Calculated properties

Crystal & Space group & Case & Theory & Result \\
\hline
PbGe$_2$ & P$\bar{3}$m1 & - & PBEsol & electronic density of states near the Fermi level (within about 0.2 eV) 0.153 states/eV per atom; G$_{Hill}$ 22.86 GPa; Hill-averaged Young's modulus 59.01 GPa; elastic constant C$_{11}$ 80.62 GPa; elastic constant C$_{12}$ 29.85 GPa; elastic constant C$_{13}$ 29.60 GPa \\
CuHg$_2$InTe$_4$ & I$\bar{4}$2m & - & r2SCAN & volume per atom 33 A^3/atom \\
ordered SnPbSTe$_{0.5}$Se$_{0.5}$ & Pm & +2.4% uniaxial strain along [100] & GW (G₀W₀@PBEsol) & calculated E$_g$^dir 1.331 eV \\
SrBeSbH & P3m1 & -3% uniaxial strain along [0001] & r2SCAN & calculated VBM–CBM gap 1.8 eV \\